* amorphous InGaZnO4, O atom (neighbours Ga at 1.82 Å (which has 4 O), Zn at 1.98 Å (4 O), In at 2.10 Å (5 O)), defect-free, quenched sample 6, 1 eV broadening, energy scale calibrated to ZnO's measured peak: r2SCAN with a full core hole (remark: not checked against measurements; a learned potential made the glass) cross section at the 1st of 3 maxima in the O K-edge NEXAFS spectrum 1.10 Mb, O K-edge XANES peak height (absolute cross section, 2nd of 3 peaks) 0.89 Mb, O K-edge XAS peak height (absolute cross section, 3rd of 3 peaks) 0.59 Mb
* alpha-quartz silicon(IV) oxide, N–As defect pair (NO–AsSi), in its lowest form at each charge: HSE06 (remark: the supercell may bias an open shell's anisotropy; not checked against measurements) ε(+1/0) − E_VBM at ΔV/V = -1.5% (hydrostatic) 1.584 eV, ε(+1/0) − E_VBM at ΔV/V = +1.5% (hydrostatic) 1.556 eV, (+1/0) charge transition level above the VBM at -2% biaxial strain in the (001) plane 1.611 eV, (+1/0) charge transition level above the VBM at +2% biaxial strain in the (001) plane 1.519 eV, ε(+1/0) − E_VBM for the lowest-energy orientation under [100] uniaxial stress at -1% strain 1.585 eV, ε(+1/0) − E_VBM for the lowest-energy orientation under [100] uniaxial stress at +1% strain 1.554 eV
* clean (001)-oriented monoclinic HfO2 surface, surface Hf atom (bonded to 5 O, and to 2 O of the adsorbate; 0.9 Å below the adsorbate-free surface's top heavy atom; one of 2 alike) beside reacted O3 (split into O2 (on Hf) and O (on Hf and O)), coverage 0.95 per nm²: HSE06 ΔSCF on r2SCAN+rVV10 geometries (remark: its lab check passed, but had no case like this; the surface is metastable, as it has a lower form; other products may be lower; less sure for a transition metal in a compound) Hf 4f7/2 binding energy shift relative to the substrate peak 0.07 eV
* surface reaction MoOI3_ads → MoOI2_ads + I_ads on Mo(110) with 8.0 × 10¹⁴ cm⁻² of preadsorbed O, 1.12 nm² cell: RPBE//rev-vdW-DF2 (remark: the barrier may be too high, as the path starts above the reactants' lowest state; the saddle has no imaginary mode on a rigid slab; the layer rearranges into a higher form than its reference, and a lower one may exist) transition-state energy relative to that on the clean surface, both referenced to the gas phase 3.13 eV
* Mo at the (11-22)[1-100] symmetric tilt grain boundary in hcp Ru, one solute atom per 0.95 nm²: PBEsol (remark: only its sign in r2SCAN was checked against measurements) Rice-Wang ΔW_sep per solute, most favorable free-surface site on either side of the fracture (< 0 embrittling) -0.11 eV